Within r2SCAN with HSE06 band edges, interstitial F in cubic BaF2 (Fm-3m) (remark: further charges may be stable) is found to have a 0–0 transition energy for electron capture starting from charge state 0 of 6.85 eV, a lattice relaxation energy for electron capture by the 0 charge state of 1.26 eV, a mean energy of the phonons coupled to electron capture by a center of charge 0 of 31 meV, a lower bound on the Huang–Rhys factor S for electron capture in charge state 0 of 41.2, a classical nonradiative multiphonon (NMP) barrier for electron capture in charge state 0 of 6.19 eV and a luminescence band maximum for radiative capture of an electron by the defect with charge 0 of 5.59 eV.

MnPdO4 (C2/m) was studied in r2SCAN+U+rVV10, where its monolayer electron affinity equals 6.32 eV, its monolayer thickness between outermost atomic centers equals 1.97 Å, its interlayer distance in the bulk crystal equals 4.32 Å and its minimum interlayer atom–atom distance equals 2.88 Å.

Within r2SCAN+rVV10, the (010) surface plane of Ba2SiP2 (P21/c, monoclinic) (terminated by Ba over Ba and 2 P) is found to have an isotropic surface stress f (tensile positive) of 0.5 N/m.

Br incorporated on the S sublattice in TbSF (P4/nmm, tetragonal) was studied in HSE06 (remark: 4f levels left out), where its ε(+/0) − E_v equals 2.15 eV and its E_c − ε(+/0) equals 0.02 eV.

The (10-1) surface plane of YLaS3 (P21/m, monoclinic) (terminated by S (out of LaS) over S, Y, La (out of LaS) and S) was studied in r²SCAN, where its change in distance of the outermost S atoms from the slab midplane on relaxation equals 0.09 Å.

The (001) surface plane of Na6(PO4)2·H2O (C2/c, monoclinic) (terminated by O over Na, from the bulk band edges) was studied in r²SCAN, where its IP equals 5.69 eV.

Within r2SCAN+rVV10, the (011) surface of La3SnN2 (Pmmn) (ending in Sn over La2N) is found to have a change in distance of the outermost Sn atoms from the slab midplane on relaxation of -0.17 Å.

The (001) surface of Sn2Se3 (Pnma) (ending in Se over Sn) was studied in r2SCAN+rVV10, where its isotropic surface stress f (tensile positive) equals 0.2 N/m.